Simulation summary

## KBiNb2O6 (Pmm2)
DFT (PBE) results
formation energy from the elements: -2.14 eV/atom

## CoPt2Ni2Si4 (P3m1), +1% uniaxial strain along [0001], other dimensions held
DFT (PBE) results
D(E) averaged from about 0.2 eV below to about 0.2 eV above EF: 0.494 states/eV per atom
energy relative to the unstrained structure: 0.627 meV/atom
σ (uniaxial, tension positive): 1.485 GPa

## GeSiCSn (P3m1), +3.6% uniaxial strain along [0001]
DFT (PBEsol) results
unit-cell parameter a: 3.688 Å
lattice parameter c: 6.396 Å
D_calc: 5.102 g cm⁻³
average nearest-neighbor distance: 2.117 Å
shortest Sn nearest-neighbour distance: 2.261 Å
d_max from Sn to its first coordination shell: 2.261 Å

## BaCu3Ru4O12 (Im-3)
vdW-DF-C09 results
net magnetization: 0.00 μB/atom

## ordered Cd0.25Hg0.25Zn0.5S (P3m1)
AM05 results
calculated lowest direct bandgap: 0.794 eV

## HfZr5N6 (P-6m2), -1.2% biaxial strain in the (11-20) plane
DFT (PBE) results
V/N: 11.9 Å3/atom

## spinel MgIn2O4 (Fd-3m)
PET-OMat-S (machine-learned potential) results
remark: without LO-TO splitting
highest phonon wavenumber at q = 0 (without LO–TO splitting): 561 cm^-1

## hexagonal close-packed Cu
DFT (PBEsol) results
D(E) averaged from about 0.2 eV below to about 0.2 eV above EF: 0.312 states/eV per atom
mean carrier speed at the Fermi energy: 9.899 10⁵ m/s